Simulation summary

With r2SCAN with HSE06 band edges, we obtain for ZrO2 covered by crystalline Ta3TiC4, with 4.5 interfacial O atoms per nm² (remark: a learned potential made the glass; doubtful) a hole barrier of 4.13 eV.
Calculations on In2Se3-tet on GaS with r2SCAN+rVV10 with HSE06 band edges yield an electron barrier from the lower sheet into the upper of -0.460 eV.
With r2SCAN, we obtain for ZrO2 covered by largely disordered TlW, with 4.5 interfacial O atoms per nm² (remark: a learned potential made the glass) a work function of the parted electrode of 4.398 eV.
Calculations on a cubic YSb(100)/zinc-blende AlSb(100) stack with r2SCAN+rVV10 yield a shortest distance across of 2.91 Å and an interface dipole of -1.03 eV.
Calculations on a rhombohedral CdCl2(0001)/monoclinic B4C(010) stack with r2SCAN+rVV10 yield a work of separation of 0.17 J/m², a shortest distance across of 3.13 Å and an interface dipole of -0.10 eV.
With HSE06 + SOC, we obtain for ZnTe/In0.875Al0.125As grown on ZnTe(110) (remark: this method failed a lab check: barrier for electrons) an electron barrier from the first layer into the second of -1.444 eV.
With r2SCAN+rVV10, we obtain for a hexagonal WN(0001)/rhombohedral YI3(0001) stack a shortest distance across of 3.05 Å and an interface dipole of 0.80 eV.
Calculations on an α-Ga(001)/trigonal MgBr2(0001) stack with r2SCAN+rVV10 yield a shortest distance across of 3.49 Å and an interface dipole of 0.29 eV.
With r2SCAN+rVV10, we obtain for a hexagonal Zr(0001)/orthorhombic Sb2Se3(100) stack a shortest distance across of 2.58 Å and an interface dipole of -0.25 eV.
With r2SCAN with HSE06 band edges, we obtain for YCo3 on ZnO(000-1) (remark: this method failed its lab check) an electron barrier of -0.04 eV and a hole barrier of 2.53 eV.
Calculations on InAlP2(001) covered by Au3Cu with r2SCAN with HSE06 band edges (remark: this method failed its lab check) yield an electron barrier of 1.23 eV and a hole barrier of 1.00 eV.
With r2SCAN+rVV10, we obtain for Pt(111) deposited on ZnTiO3(0001) (remark: this method failed a lab check: a work of adhesion's change between two substrates) a work of separation of 1.12 J/m², a work of adhesion (at most twice the metal's surface energy) of 1.12 J/m² and a contact angle of 118 degrees.
Calculations on a cubic TaN(100)/monoclinic Ga2Se3(010) stack with r2SCAN+rVV10 yield a shortest distance across of 2.59 Å and an interface dipole of -1.47 eV.
With r2SCAN+rVV10 with HSE06 band edges, we obtain for 1L-PtSe2 on a Rh(100) electrode (remark: this method failed a lab check: a barrier's change between two contacts, against spectra) an electron barrier of 1.107 eV and a hole barrier of 0.634 eV.
Calculations on the tetragonal ZrO2(101)/rhombohedral Sb2TeSe2(0001) interface with r2SCAN+rVV10 with HSE06 band edges yield a valence offset (film less substrate) of -3.32 eV and a conduction offset (film less substrate) of 1.86 eV.
Calculations on a tetragonal FePt(101)/rhombohedral MoS2(0001) stack with r2SCAN+rVV10 (remark: this method failed a lab check: work of separation) yield a work of separation of 1.22 J/m².
With r2SCAN+rVV10 with HSE06 band edges, we obtain for the tetragonal ZnSnAs2(100)/tetragonal CdSnP2(100) interface, fit 2 (remark: not checked against measurements) a valence offset (film less substrate) of 0.47 eV and a conduction offset (film less substrate) of -0.09 eV.
Calculations on crystalline Nb3HfC4 on amorphous ZrO2 with 7 O/nm² between them with r2SCAN with HSE06 band edges (remark: a learned potential made the glass; doubtful) yield a hole barrier of 3.981 eV.
With r2SCAN+rVV10, we obtain for P-3m1 TiTe2(0001) on P42/mnm MnF2(100) (remark: this method failed a lab check: work of separation) a work of separation of 0.28 J/m².
Calculations on H interstitial at the Sc3Si5/Si interface with Sc3Si5(11-20) ∥ Si(001) (1.12×10¹⁴ cm⁻²) with r2SCAN (remark: an idealized interface; this method failed its lab check) yield a segregation energy (from the interior of Si) of -1.64 eV, a segregation energy (from the interior of Sc3Si5) of -0.08 eV, a partition energy (inside Sc3Si5 less inside Si) of -1.56 eV and a shift of the electron barrier (doped less clean) of 0.00 eV.
With r2SCAN+rVV10, we obtain for I4/mmm WSi2(110) on R-3 ZnTiO3(0001) (remark: this method failed a lab check: work of separation) a work of separation of 1.02 J/m².
With r2SCAN+rVV10, we obtain for Ni(111) deposited on Ta3N5(011) (remark: this method failed its lab check) a work of separation of 1.99 J/m², a work of adhesion (at most twice the metal's surface energy) of 1.99 J/m² and a contact angle of 101 degrees.
Calculations on P4/nmm LaCuOSe(102) on Pnnm In4Se3(010) with r2SCAN+rVV10 with HSE06 band edges yield a valence offset (film less substrate) of -0.31 eV and a conduction offset (film less substrate) of 1.69 eV.
With r2SCAN+rVV10, we obtain for a cubic LaNi2(110)/trigonal GeO2(10-11) stack (remark: this method failed a lab check: work of separation) a work of separation of 3.18 J/m².
With r2SCAN+rVV10, we obtain for an orthorhombic LaGaO3(110)/hexagonal MoSe2(0001) stack a work of separation of 0.36 J/m², a shortest distance across of 3.13 Å and an interface dipole of -0.11 eV.
Calculations on the chalcopyrite MgGeP2(100)/cubic AlP(100) interface, fit 2 with r2SCAN+rVV10 (remark: not checked against measurements) yield a valence offset (film less substrate) of 0.18 eV and a conduction offset (film less substrate) of -0.01 eV.
With a dielectric-dependent hybrid + SOC, we obtain for KSbO3/Sr0.5Ca0.5TiO3 grown on Sr0.5Ca0.5TiO3(001) (remark: this method failed a lab check: barrier for electrons) an electron barrier from the first layer into the second of 2.608 eV.
With r2SCAN+rVV10 with HSE06 band edges, we obtain for Sn(100) deposited on SnO2(100) an electron barrier of -0.76 eV.
With r2SCAN+rVV10, we obtain for a monoclinic ZrSe3(001)/tetragonal ZrO2(001) stack a work of separation of 0.36 J/m², a shortest distance across of 3.21 Å and an interface dipole of -0.48 eV.
With r2SCAN, we obtain for the interface between Si0.7Ca0.3O1.7 and 4H-SiC (remark: a learned potential made the glass) an insulator density of 2.400 g/cm³ and an insulator's optical permittivity of 2.329.
Calculations on P-3m1 CaMg2N2(0001) on Pnma MoO3(100) with r2SCAN+rVV10 with HSE06 band edges yield a valence offset (film less substrate) of 2.61 eV and a conduction offset (film less substrate) of 2.72 eV.
With r2SCAN+rVV10, we obtain for I-42m Zr3GeO8(103) on Pm-3m NiAl(110) (remark: an idealized interface; this method failed its lab check) an inverse interface capacitance with frozen ions of 0.4 m²/F and an added equivalent oxide thickness with frozen ions of 0.1 Å.